Task: estimate the DFT-r2SCAN result for a Br substitutional (Br_Si) in diamond cubic elemental silicon (space group No. 227) (charge +2, 1 unpaired electron).
Answer: distance of the bromine atom from its nominal lattice position 0.08 angstrom